First-principles data

When a surface Hf atom (bonded to 5 O, and to O of the adsorbate; 1.3 Å below the adsorbate-free surface's top heavy atom) beside intact adsorbed Mo(CO)6 on pristine (001) facet of m-HfO2 (coverage 0.95 per nm²) is calculated with r²SCAN ΔSCF on r²SCAN+rVV10 geometries (remark: its lab check passed, but had no case like this; the surface is metastable, as it has a lower form; its calibration, in a metal, may not carry over; a bond of the surface opens; less sure for a transition metal in a compound), the EB(Hf 4f7/2) (adsorbate-free surface E_vac = 0, calibrated to one experimental line) is 22.02 eV. We ran HSE06 ΔSCF on r²SCAN geometries on an O atom (neighbours In at 2.04 Å (which has 5 O), In at 2.06 Å (6 O), In at 2.07 Å (5 O); 2.57 Å from the defect) at an O vacancy holding one H (charge +1; as H on metal; the missing O was bonded to 4 In; nearest metals In at 2.1 Å, In at 2.1 Å, In at 2.4 Å, In at 2.5 Å and In at 3.5 Å) in a-In2O3 (remark: not checked against measurements; a learned potential made the glass; without the cell's charged background, about 0.2 eV higher per unit of positive charge) and found that its O 1s core-level binding energy shift relative to the O average in the defect-free film is 0.03 eV.